DFT results

| Compound | Symmetry | System | Method | Formation energy from the elements [eV/atom] | expt. |
|---|---|---|---|---|---|
| InGaS | P-3m1 | - | r²SCAN+rVV10 | -0.39 | - |
| B2 MgO | - | - | hybrid DFT (HSE06) | -2.00 | MgO (Fm-3m): formation enthalpy = -601.6 kJ/mol |
| SnBr2Cl4 | C222 | - | DFT-PBE | -0.69 | - |
| Na2Be3Al2F14 | P1 | - | r²SCAN+rVV10 | -3.53 | - |
| Ga2S3 | Cmc21 | - | r²SCAN+rVV10 | -0.81 | Ga2S3 (Cc): formation enthalpy = -122.8 kcal/mol, or -1.065 eV/atom (298 K) |
| IrPt3Al3Si | R3 | ISPIN = 1 | DFT (r2SCAN) | -0.94 | - |
| YHF | R-3m | - | r²SCAN+rVV10 | -2.37 | - |
| Ti7C | R3m | - | DFT (r2SCAN) | -0.24 | - |
| zinc-blende GeSi | F-43m | - | r²SCAN+rVV10 | 0.01 | - |
| LiInSnTe4 | I-4 | - | r²SCAN+rVV10 | -0.47 | - |
| Zr2Si | I4/mcm | - | r²SCAN+rVV10 | -0.84 | formation enthalpy = -210 kJ/mol (298 K) |
| Rb3Au3Sb2 | R-3m | - | DFT (r2SCAN) | -0.55 | - |